Simulation summary

isolated neutral H–H atom pair, energetically most favorable electronic state identified by scalar-relativistic r2SCAN -> highest occupied orbital energy (0.25 Å apart) -14.51 eV, highest occupied orbital energy (0.3 Å apart) -14.02 eV, highest occupied orbital energy (0.35 Å apart) -13.56 eV, highest occupied orbital energy (0.4 Å apart) -13.12 eV, highest occupied orbital energy (0.45 Å apart) -12.70 eV, highest occupied orbital energy (0.5 Å apart) -12.32 eV
pristine W(100), one impact of a neutral 25 eV He atom, θ = 0° from the surface normal, impact parameter b = 0.81 Å (W, top layer) and 1.67 Å (W, depth 1.5 Å), T<sub>slab</sub> = 0 K, depth = 0 at the topmost host atom, negative above by r2SCAN molecular dynamics (remark: one trajectory, not a mean) -> kinetic energy of the slab (at 48 fs) 5.96 eV, kinetic energy of the slab (at 91.5 fs) 3.92 eV, kinetic energy of the slab (at 175.5 fs) 2.50 eV
an O vacancy with added H and F near the interface of amorphous SiO2 on amorphous InGaZnO4 (model 2), 5.7 Å into the amorphous SiO2 from interface 1 by HSE (remark: one site in one model; shallow levels aren't counted) -> stable charge across the gap of amorphous InGaZnO4 0.00 e
substrate-free Hf<sub>0.5</sub>Zr<sub>0.5</sub>O<sub>2</sub> film 5 cation layers thick, cut parallel to the (011) plane of the antipolar Pbca crystal, 10.0 x 5.2 x 5.1 Å reference cell for hkl, interleaved Hf and Zr planes, uncovered surfaces by r2SCAN+rVV10 (remark: not checked against measurements; it may have no barrier to the lower form; only metastable) -> mean cation Bader charge in cation layer 1 (counted from the face with the higher vacuum level) 2.58 e, mean cation Bader charge in cation layer 2 (counted from the face with the higher vacuum level) 2.65 e, mean cation Bader charge in cation layer 3 (counted from the face with the higher vacuum level) 2.67 e, mean cation Bader charge in cation layer 4 (counted from the face with the higher vacuum level) 2.65 e, mean cation Bader charge in cation layer 5 (counted from the face with the higher vacuum level) 2.57 e
polar orthorhombic (Pca21) HfO2 with In on 6.25% of the cation sites and compensating vacancies on 1.56% of the O sites, (111) film at 0% biaxial strain, one quasi-random Hf30In2O63 cell by r2SCAN+rVV10 -> mean Bader charge of In 2.01 e, mean Bader charge of Hf 2.73 e, mean Bader charge of O -1.36 e
amorphous MoO3 with 4.1 OH per nm² (a model of molybdenum's native oxide), reaction O-H* + MoCl5 → O-MoCl4* + HCl at a full inhibitor layer of 3-hexyne (bound by hexyne + H* → C6H11*; 2.7 per nm²), less one molecule per cell,, 1.46 nm² cell by HSE06-D3(BJ)//r2SCAN+rVV10 (remark: not checked against measurements; from a constrained structure, not a true saddle; one patch of a glass that a learned potential made; the constraint may raise the top; the products lie above the transition state) -> transition-state energy (relative to the separated reactants) 0.05 eV, shift of the transition-state energy by the inhibitor (inhibited less uninhibited surface, each at its best site) 0.17 eV
gaseous HfCp2H⁻, anion of: bis(cyclopentadienyl)hydridohafnium by ωB97M-V//ωB97X-D3(BJ) (remark: a ground state's spin is unsure; more diffuse functions might bind the anion more) -> ground-state spin multiplicity 3
titanium disilicide in Fddd, Ru in solid solution, element-rich limits at μ<sub>i</sub> = μ<sub>i</sub>(pure element) or where a vacancy formation energy reaches zero, other compounds neglected by PBEsol on r2SCAN geometries (remark: the same calculation in r2SCAN missed its lab check; this route is in doubt) -> equilibrium activation energy of diffusion by Ti vacancies, from its most stable site (Ti-rich) 8.05 eV, equilibrium activation energy of diffusion by Ti vacancies, from its most stable site (Si-rich) 6.04 eV
gaseous TiPhCl3⁺, doublet, cation of: trichloro(phenyl)titanium by ωB97X-D3(BJ) -> Ti-C distance (center to ligand) 2.139 Å, Ti-Cl distance (center to ligand) 2.134 Å, smallest C-Ti-Cl angle 101 degrees, largest C-Ti-Cl angle 104 degrees, Cl-Ti-Cl angle 115 degrees
polar orthorhombic HfO<sub>2</sub> (space group 29) with cation-site Ga at 18.8% and compensating O vacancies on 4.69% of the O sublattice, fully relaxed Hf<sub>26</sub>Ga<sub>6</sub>O<sub>61</sub> supercell, one special quasi-random structure by HSE06 on r2SCAN+rVV10 geometries (remark: not checked against measurements) -> theoretical band gap (counting any defect levels) 5.4 eV
tungsten disilicide, (5 3 0) surface, C11b structure, unreconstructed, vicinal to (110) by r2SCAN+rVV10 on rescaled PBEsol geometries (remark: not checked against measurements) -> work function 4.7 eV
loss of one H atom from adsorbed AlHI to the Cu(111) surface, leaving AlI* and H* by harmonic transition-state theory on RPBE//rev-vdW-DF2 -> log10 of the backward rate constant in s⁻¹ (300 °C, per site at unit coverages) 10.6
gaseous SiEtF2, name: ethyldifluorosilicon by ωB97M-V//ωB97X-D3(BJ) -> Si 3p share of the extra electron's orbital in the relaxed anion 43 %, Si 3s share of the extra electron's orbital in the relaxed anion 26 %, C 2p share of the extra electron's orbital in the relaxed anion 12 %, F 2p share of the extra electron's orbital in the relaxed anion 9 %, share of the extra electron's orbital in the relaxed anion that lies outside the free atoms' occupied shells 5 %, root-mean-square radius of the extra electron's orbital in the relaxed anion 1.8 Å
a-InGaZnO<sub>4</sub> (cooling rate 270 K/ps), Ga atom (bonded to 4 O; 3.47 Å from the defect) at an O vacancy (charge +2; the missing O was bonded to 1 In, 1 Ga and 1 Zn; nearest metals Zn at 2.1 Å, In at 2.5 Å, Ga at 3.0 Å, Ga at 3.1 Å and Ga at 3.5 Å) by r²SCAN (remark: such values missed their lab check; a learned potential made the glass) -> quadrupole coupling C_Q of ⁷¹Ga -22.6 MHz, field-gradient asymmetry η 0.63
interstitial oxygen at the asymmetric Σ27 grain boundary (1 -4 1)/(-11 -4 5) in body-centred cubic molybdenum (35.4° misorientation), stability rank 3 (of 87 sites, from the most stable down) by ML interatomic potential, 0.79 solute atoms per nm² of area by PBEsol + Landauer transport (remark: the same calculation in r2SCAN missed its lab check on pure metals' clean boundaries) -> specific resistance added to the clean boundary's 0.014 fΩ m², specific resistance 0.922 fΩ m², mean electron reflection probability (incident from the (1 -4 1) grain) 54.1 %, mean electron reflection probability (incident from the (-11 -4 5) grain) 53.4 %, Landauer conductance per area 0.5827 ×10¹⁵ S/m²
bare GaAs(110) surface, reaction HfCl4 → HfCl3* + Cl* (dissociative adsorption), 1.35 nm² surface cell by ωB97M-V//r2SCAN+rVV10 (remark: r2SCAN+rVV10 missed its lab check on barriers) -> activation barrier (from the adsorbed state) 0.47 eV, transition-state energy (relative to the separated reactants) -0.81 eV, reverse barrier (from an intermediate) 0.35 eV, overall barrier (largest rise from any state to a later one) 0.47 eV
Ir(cod)Cp adsorbed on Ir(111), cod: 1,5-cyclooctadiene by optB88-vdW//rev-vdW-DF2 (remark: the same calculation in rev-vdW-DF2 missed its lab check on binding energies) -> harmonic free energy of adsorption at 10 Pa (200 °C) 0.05 eV, harmonic free energy of adsorption at 10 Pa (300 °C) 0.34 eV, harmonic free energy of adsorption at 10 Pa (400 °C) 0.63 eV
aluminum nitride, oxygen at the nitrogen position complexed with germanium at the aluminum position (O<sub>N</sub>–Ge<sub>Al</sub>), ground-state configuration in each charge state by DD-r2SCAN (remark: the pair may not be bound; not checked against measurements) -> lowest principal value of the elastic dipole (positive if it expands the crystal) (charge +2, Fermi level at the valence band top) -6.2 eV, middle principal value of the elastic dipole (positive if it expands the crystal) (charge +2, Fermi level at the valence band top) -6.2 eV, highest principal value of the elastic dipole (positive if it expands the crystal) (charge +2, Fermi level at the valence band top) 12.7 eV
gaseous Zn(OAc)2, name: bis(acetato)zinc by B2GP-PLYP-D3(BJ)//ωB97X-D3(BJ) (remark: not checked against measurements) -> vertical ionization energy 10.86 eV, adiabatic ionization energy (the cation is rearranged) 9.95 eV, adiabatic electron affinity 0.45 eV, anion vertical detachment energy 2.07 eV
Si(111):H with one H on every atop site, band of the Si-H stretch of SiH bonded to three Si (the higher in wavenumber of 2 such; 3 modes per cell) at the reacting site after the step Si-H* + SiMe3(NMe2) → Si-SiMe3* + HNMe2, cell area 1.2 nm² by GGA-PBEsol (remark: not checked against measurements; the product may have lower forms; rough, from few k-points) -> infrared intensity (per cell, summed over both in-plane directions) 2.9 km/mol
α-cristobalite SiO<sub>2</sub>(101) with 4.9 single Si-OH groups per nm², reaction La-O-H* + Hf(NMe2)4 → La-O-Hf(NMe2)3* + HNMe2 (next cycle's ligand exchange; following O-H* + LaCp3 → O-La(C5H5)2* + CpH and then O-La(C5H5)2* + H2O → O-La(C5H5)(OH)* + CpH and then O-La(C5H5)(OH)* + H2O → O-La(OH)2* + CpH; the grafted La is bonded to two O and two OH of the surface), 1.63 nm² surface cell by ωB97M-V//r2SCAN+rVV10 (remark: r2SCAN+rVV10 missed its lab check on barriers; a barrierless path may exist; a lower path may exist) -> transition-state energy (relative to the separated reactants) -1.84 eV, reverse barrier (from the adsorbed products) 1.22 eV, overall barrier (largest rise from any state to a later one, desorption included) 1.24 eV
two H sitting in one O vacancy of amorphous In-Zn oxide having In:Zn = 5:1, 7 potential electron traps sampled, Fermi level at the conduction band bottom by r²SCAN (remark: a learned potential made the glass; not checked against measurements) -> share of sites whose stable charge is +2 100 %
bare TiN(100) surface, reaction [C2F3O2]* + Ru(EtCp)2 → EtCp* + [C2F3O2]Ru(EtCp)* (Ru(EtCp)2 = bis(ethylcyclopentadienyl)ruthenium) at a full inhibitor layer of CF3COOH (bound by CF3COOH → C2O2F3* + ½ H2; 5.6 per nm²), surface cell area 1.78 nm², p = 10 Pa by transition-state theory on optB88-vdW//r2SCAN+rVV10 (remark: not checked against measurements; from a constrained structure, not a true saddle; with estimated vibrations) -> log10 of the rate constant of the reaction from the adsorbed state in s⁻¹ (250 °C) -61.3
indium arsenide (InAs), erbium-on-indium substitution, neutral by r2SCAN + T-matrix and Boltzmann transport (remark: this method missed its lab check; the host's gap nearly or wholly closes in this functional) -> lattice thermal conductivity at 300 K (1e17 defects/cm³) 24.1 W/(m K), lattice thermal conductivity at 300 K (1e18 defects/cm³) 23.8 W/(m K), lattice thermal conductivity at 300 K (1e19 defects/cm³) 21.1 W/(m K), lattice thermal conductivity at 300 K (1e20 defects/cm³) 13.7 W/(m K), lattice thermal conductivity at 300 K (1e21 defects/cm³) 6.78 W/(m K)
polar orthorhombic Hf<sub>0.5</sub>Zr<sub>0.5</sub>O<sub>2</sub> (space group 29) with cation-site Dy at 6.25% and compensating O vacancies on 1.56% of the O sublattice, σ = 0, Hf<sub>15</sub>Zr<sub>15</sub>Dy<sub>2</sub>O<sub>63</sub> SQS (one configuration), lowest path found for P reversal of 32 f.u., no constraint on the path by r2SCAN+rVV10 (remark: 4f levels left out) -> volume per cation site (at the transition state) 33.85 Å³, theoretical band gap (at the transition state) 4.2 eV
the aqueous cleavage of the Si-N bond of Si(NH2)(OH)2-NHSiH3 (a cluster model of silicon nitride) by water, 3 further explicit waters, in pure water, associative path by ωB97M-V/SMD//B3LYP-D4 (remark: this method missed its lab check; ωB97M-V's Si-N barriers are far below those from measured etch rates) -> gas-phase electronic part of the Gibbs energy barrier at 25 °C 54.7 kJ/mol, continuum solvation part of the Gibbs energy barrier at 25 °C -41.4 kJ/mol, zero-point part of the Gibbs energy barrier at 25 °C -1.2 kJ/mol, thermal enthalpy part of the Gibbs energy barrier at 25 °C -1.6 kJ/mol, entropic (-TΔS) part of the Gibbs energy barrier at 25 °C 43.3 kJ/mol
O vacancy decorated with 2 F atoms near the amorphous Al<sub>2</sub>O<sub>3</sub>/amorphous InGaZnO<sub>4</sub> interface, depth in a-InGaZnO<sub>4</sub> = 1.6 Å, relative to interface 2 by HSE (remark: one site in one model; includes a wider rearrangement of the stack; a lower structure may be missing; not checked against measurements) -> binding energy (positive if bound) relative to 2 free F atoms (Fermi level at the VBM of amorphous InGaZnO4) 3.08 eV, binding energy (positive if bound) relative to 2 free F atoms (Fermi level at mid-gap of amorphous InGaZnO4) 5.70 eV, binding energy (positive if bound) relative to 2 free F atoms (Fermi level at the CBM of amorphous InGaZnO4) 8.33 eV
bare NiAl(110), surface Ni atom (bonded to 6 Al and 4 Ni, and to C of the adsorbate; level with the adsorbate-free surface's top heavy atom) beside intact adsorbed hexafluoroacetylacetone (enol), coverage 1.08 per nm² by r2SCAN on r2SCAN+rVV10 geometries -> Bader charge of Ni (ground state) -1.25 e, Bader charge of Ni (with the core hole, counting its charge) -0.55 e
free-standing (112) slab of tetragonal (P42/nmc) ZrO<sub>2</sub> with 6 cation layers, indices based on a 3.6 × 3.6 × 5.2 Å unit cell, bare surfaces, symmetry preserved by r2SCAN on r2SCAN+rVV10 geometries (remark: not checked against measurements; keeps its phase only while its symmetry is held) -> surface energy (mean of both faces) 1.7 J/m2, energy relative to the bulk monoclinic (P21/c) phase 730.8 meV per cation, magnitude of the difference between its faces' vacuum levels 0.00 eV
the aqueous cleavage of the B-O bond of B(OH)2-OSi(OH)3 (a cluster model of borosilicate glass) by H3PO4, 3 further explicit waters, etchant at 1 mol/L, an alternative to the lowest path found, associative path by ωB97M-V/C-PCM//B3LYP-D4 (remark: this method missed its lab check) -> Gibbs energy barrier at 25 °C (largest rise from the reactants or any minimum reached first) 48.2 kJ/mol
gas-phase dissociative ionization e⁻ + Ge(OH)(OiPr) → Ge(OiPr) + OH⁺ + 2 e⁻ by ωB97M-V//ωB97X-D3(BJ) (remark: not checked against measurements) -> thermochemical threshold energy at 0 K 17.48 eV
amorphous HfO<sub>2</sub> surface with an OH density of 6.7 nm⁻², reaction BuPO3H2 → O2P(OH)Bu* + H* (by O-H scission; BuPO3H2 = butylphosphonic acid), surface cell area 1.19 nm², p = 10 Pa by transition-state theory on ωB97M-V//r2SCAN+rVV10 (remark: r2SCAN+rVV10 missed its lab check on sticking probabilities; a lower path may exist; one patch of a glass that a learned potential made; the product can fall back, so it assumes a further step that takes 1 s; with estimated vibrations) -> log10 of the net rate per site in s⁻¹, ignoring competing reactions (150 °C) -0.2, log10 of the net rate per site in s⁻¹, ignoring competing reactions (250 °C) -0.4, log10 of the net rate per site in s⁻¹, ignoring competing reactions (350 °C) -0.6, log10 of the net rate per site in s⁻¹, ignoring competing reactions (450 °C) -2.3